DFT results

compound, symmetry, system, observed, functional, remark, result
CuPt-ordered GaAlAs2, R3m, "neutral V_{As} center (next to 3 Al and 1 Ga), 64-atom cell", -, r²SCAN, doubtful, net magnetic moment of the simulation cell (spin only) 0.500 μ_B; maximum local spin moment 0.077 μ_B
HfTiO4, P2_1/m, "neutral V_{Hf} center, 24-atom cell, from the pure elements", -, r²SCAN, doubtful: it includes the strain energy of another functional's geometry, formation energy E_f 14.57 eV
zinc blende SnSi, -, -, -, r²SCAN, -, Debye temperature from elastic wave velocities 335.3 K
In5PAsSb3, R3m, "(11-20) surface, 8.9 Å film", -, PBEsol+D3(BJ), doubtful: it includes the strain energy of another functional's geometry, γ_surf 0.67 J m-2
CsCl-type CoFe, -, "neutral Fe_{Co} center, 32-atom cell, Co-rich", -, PBEsol, -, formation energy E_f -0.01 eV
rhombohedral Ca3SiO5, -, "N_{O} center (site 1 of 9), 1 in 15", -, optB88-vdW, -, net magnetic moment of the simulation cell (spin only) 1.001 μ_B; maximum local spin moment 0.425 μ_B
In6Al, C2/m, -, -, PBE, -, calculated bandgap energy 0.00 eV
GeSi2N4, P2_1/m, -, -, PBE, -, smallest interatomic separation 1.740 Å
InGaAl4N6, Cm, -, -, LAK, doubtful: it includes the strain energy of another functional's geometry, mixing enthalpy with respect to Cm GaAl2N3 and Cm InAl2N3 16.74 meV atom⁻¹
Ti2HfCN2, I4/mmm, "(110) surface, 8.9 Å film", -, revPBE, -, WF 2.69 eV
WMoS4, P-6m2, "neutral W_{i} center, 24-atom cell, from the pure elements", -, SCAN, doubtful: it includes the strain energy of another functional's geometry, formation energy E_f 3.37 eV
TaNbC2, R-3m, -, -, PBEsol, -, a 3.142 Å; cell length c 15.41 Å; calculated density 11.26 g/cm³; ⟨dNN⟩ 2.217 Å; smallest interatomic separation 2.211 Å
gamma-P3N5, Imm2, "(100) surface, 3.9 Å film", "P3N5 (amorphous): optical gap = 5.1 eV (film, approximate value)", PBE+D4, -, calculated bandgap energy 0.00 eV
HfSnO4, Cmmm, "(100) surface plane, 13.4 Å film", -, LDA, -, ionisation energy 7.77 eV
zinc-blende SiGe, F-43m, "neutral Ge interstitial, 54-atom cell", -, HSE06, -, maximum local spin moment 0.132 μ_B
defect chalcopyrite HgGa2Se4, I-4, "Sn substituting for Ga (site 2 of 2), 1 in 10", -, PBE, -, net magnetic moment of the simulation cell (spin only) 0.926 μ_B; maximum local spin moment 0.164 μ_B